Simulation summary

| compound | case | theory | remark | E_B(F 1s) (adsorbate-free surface E_vac = 0, calibrated to one experimental line) [eV] |
|---|---|---|---|---|
| bare monoclinic HfO2(001) | F atom (in C4F4; bonded to C; F-C 1.34 Å; one of 2 alike) of reacted hexafluorobutadiene (split into C4F4 (on Hf and O) and 2 × F (on Hf)), coverage 0.95 per nm² | HSE06 ΔSCF on r2SCAN+rVV10 geometries | its lab check passed, but had no case like this; the surface is metastable, as it has a lower form; other products may be lower | 692.72 |